Calculated properties

an adlayer of atomic I on Al-terminated Ni2Al3(10-11), 1.21 nm² cell by rev-vdW-DF2 -> work function (0.8 per nm²) 4.08 eV, mean Bader charge per adsorbate (0.8 per nm²) -0.73 e, work function (1.7 per nm²) 4.24 eV, mean Bader charge per adsorbate (1.7 per nm²) -0.73 e, work function (2.5 per nm²) 4.45 eV, mean Bader charge per adsorbate (2.5 per nm²) -0.72 e
CH3C adsorbed on Ir(211), 1.09 nm² cell by rev-vdW-DF2 -> work function (4.6 per nm²) 3.94 eV, mean Bader charge per adsorbate (4.6 per nm²) -0.25 e, work function (5.5 per nm²) 3.68 eV, mean Bader charge per adsorbate (5.5 per nm²) -0.25 e, work function (7.3 per nm²) 3.50 eV, mean Bader charge per adsorbate (7.3 per nm²) -0.26 e
(CH3)3CN adsorbed on Mo(111), 1.55 nm² cell by rev-vdW-DF2 -> work function (2.6 per nm²) 3.21 eV, mean Bader charge per adsorbate (2.6 per nm²) -0.91 e, work function (3.2 per nm²) 2.99 eV, mean Bader charge per adsorbate (3.2 per nm²) -0.94 e, work function (3.9 per nm²) 2.98 eV, mean Bader charge per adsorbate (3.9 per nm²) -0.92 e
one Zn atom on a perfect, vacancy-free 1H-TaS2 ML sheet (freestanding), where it lands, in a periodic sheet of 48 atoms by rev-vdW-DF2 -> work function (on the atom's side) 5.51 eV